crystal; space group; case; theory; result
zincite (OZn); -; Ir-for-Zn substitution, 0 charge state, S = 3/2, near-C3v symmetry; PBEsol on HSE06 geometries; "total spin population on the Ir atoms 2.06 electrons; total spin population on the O atoms 0.78 electrons; total spin population on the Zn atoms 0.16 electrons"
rutile O2Ti; P4_2/mnm; Ir-for-Ti substitution, 0 charge state, S = 1/2, approximate C2h symmetry; DD-PBE0 on HSE06 geometries; "total spin population on the Ir atoms 0.62 electrons; total spin population on the O atoms 0.37 electrons; total spin population on the Ti atoms 0.01 electrons"